Calculated properties

Ga₆As₃P₂Sb in Cm, no. 8 was studied in hybrid DFT (HSE06), where its theoretical density equals 4.939 g/cm³, its mean nearest-neighbour (NN) spacing equals 2.419 Å, its lattice parameter a equals 6.952 Å, its unit cell dimension b equals 12.05 Å, its c lattice constant equals 7.025 Å and its lattice angle β of the conventional cell equals 109.2 °.
a BaCaAs₂(112̄0) slab in P6̄m2, no. 187 (9.5 Å film) was studied in DFT (r2SCAN), where its surface energy γ equals 0.8 J m⁻².
Mg₄Cd₂Y₃Ag₃ in Imm2, no. 44 was studied in DFT-PBEsol, where its mean density of states in a window of roughly ±0.4 eV centred on E_F equals 0.478 states/eV per atom, its VRH shear modulus G equals 27.94 GPa, its aggregate Young's modulus Y (VRH) equals 73.06 GPa, its highest Γ-point phonon frequency of the simulation cell equals 263.6 1/cm, its ΔH_mix relative to Mg₂YAg (F4̄3m) and Cd₂YAg (F4̄3m) equals 8.534 meV/atom and its Hill-averaged Poisson ratio equals 0.307.
a Cd₂SSe(100) slab in Pmmn, no. 59 (9.7 Å film) was studied in DFT-PBEsol, where its mean density of states in a window of roughly ±0.2 eV centred on E_F equals 0.192 states/eV per atom.
Sc substituting for Ni in B2 NiAl in Pm-3m (1 in 16) was studied in DFT (r2SCAN), where its lattice parameter a equals 2.901 Å, its average nearest-neighbor distance at the 8-coordinate dopant site equals 2.675 Å and its volumetric strain based on volume per atom equals 3.930 %.
Substitutional Si on the C site in tetragonal YC₂ (1 in 16) was studied in DFT (r2SCAN), where its energy of substitution equals 2.0 eV.
NaAcPb₂S₄ in I4/mmm, no. 139 was studied in DFT-PBEsol, where its Debye temperature from elastic constants equals 233.7 K.
Within optB88-vdW, Mg5Ta4 in I4/mmm is found to have a mean density of states in a window of roughly ±0.4 eV centred on E_F of 0.603 states/eV per atom.
Cs₂HgBr in Cmcm, no. 63 was studied in DFT-PBEsol, where its Debye temperature from elastic constants equals 80.67 K.
Within DFT-PBEsol, a CaRh₂GaSi(100) slab in I4mm, no. 107 (8.2 Å film) is found to have a calculated energy gap of 0.0 eV.
Substitutional Cl on the Se site (next to 1 In and 3 Zn) in Zn₃InAlSe₆ in R3, no. 146 (1 in 18) was studied in hybrid DFT (HSE06), where its calculated largest eigenvalue gap in the neighborhood of the Fermi level equals 1.376 eV, its calculated HOMO-LUMO energy gap ΔE_HL equals 0.434 eV, its total magnetic moment per cell equals 1 μB and its largest atomic spin magnetic moment equals 0.251 μB.
The (11-20) surface of Cd2ZnS2Te in P3m1 (6.2 Å film) was studied in DFT (LDA), where its electron affinity (EA) equals 4.0 eV.
Within hybrid DFT (HSE06), substitutional Ni on the Cu site (8-fold site) in Ag₅Cu₄ in I4/mmm, no. 139 (12.5% Ni) is found to have a mean density of states in a window of roughly ±0.4 eV centred on E_F of 0.261 states/eV per atom.
Within DFT-PBEsol, a BiInS₃(001) slab in Pnma, no. 62 (19.5 Å film) is found to have an electron affinity (EA) of 4.4 eV.
Te substituting for Br in Cs2NiBrCl5 in I4mm (1 in 4) was studied in GAM (remark: doubtful: it includes the strain energy of another functional's geometry), where its energy of substitution equals -3.1 eV.
a BaNiSnGe₂(100) slab in I4mm, no. 107 (9.1 Å film) was studied in DFT-PBEsol, where its E_vac − E_F equals 3.5 eV.
Ti₂AlC MAX phase was studied in DFT-PBEsol, where its mean density of states in a window of roughly ±0.4 eV centred on E_F equals 0.393 states/eV per atom.
Within hybrid DFT (HSE06), the (001) surface of TiPd4Ni3Ge4 in P-42m (12.8 Å film) is found to have a net spin moment of 0.2 μ_B/atom.
Within DFT-PBEsol, a neutral Sc-on-In antisite defect (site 3 of 3) in YSc₂In₃N₆ in Pmm2, no. 25 (24-atom cell, from the pure elements) is found to have a defect formation energy of -4.2 eV.
Within HSE06+D3, Sb₆SSe₃Te₅ in Cm, no. 8 is found to have a calculated energy gap of 0.5 eV.
AgZnHgGaS2Se2 in Cm was studied in PBEsol+D3 (remark: doubtful: it includes the strain energy of another functional's geometry), where its ΔH_mix relative to AgHg₂GaS₂Se₂ (Cm) and AgZn₂GaS₂Se₂ (Cm) equals 6.262 meV/atom.
Within DFT-PBEsol, CaPdNiAl₅ in Imm2, no. 44 is found to have a lowest optical-branch frequency at the BZ center (negative for an imaginary mode) of 108.2 1/cm.
TiSi₂C₃ in P3m1, no. 156 was studied in vdW-DF3-opt1, where its electron effective mass equals 0.84 m_0.
The (11-20) surface of KNaPH in P3m1 (9.9 Å film) was studied in DFT (LDA) (remark: doubtful: it includes the strain energy of another functional's geometry), where its surface energy γ equals 0.4 J m⁻².